DFT results

Task: estimate the r2SCAN with semicore states result for an O atom (bonded to 1 In, 2 Ga and 1 Zn at 1.89 to 2.35 Å) in low-density a-InGaZnO4 model with ρ = 5.24 g·cm⁻³ (defect-free, melt-quenched sample 5) (remark: such values missed their lab check; a learned potential made the glass).
Answer: C_Q (e²qQ/h) of ¹⁷O -2.65 MHz